## alpha-quartz SiO2, Zr(Si)-K(i) complex, charge 0, spin 1/2, about C1 symmetry, nucleus: Zr with 4 O at 1.98 to 2.03 Å, part of the defect and with the most spin
PBEsol on HSE06 geometries results
remark: hardly checked against measurements for such a metal; this charge is never the stable one; much of the isotropic part may be the PAW potential's error; the isotropic part is numerically unsure by about 3 MHz; the orbital term is left out, and may be large; the isotropic part lacks core polarization
a_iso(⁹¹Zr): -393 MHz

## monoclinic HfO2(001) hydroxylated to 7.6 bridged OH groups/nm², surface Hf atom (bonded to 6 O, and to N of the adsorbate; 1.0 Å below the adsorbate-free surface's top heavy atom) beside intact adsorbed HfCp(NMe2)3, at a coverage of 0.95/nm²
PBEsol ΔSCF on r²SCAN+rVV10 geometries results
remark: its lab check passed, but had no case like this; partly dissociated, with a bond stretched by over 18%; at best metastable, as a reacted form is lower; less sure for a transition metal in a compound
Hf 4f7/2 binding energy shift relative to the substrate peak: 0.02 eV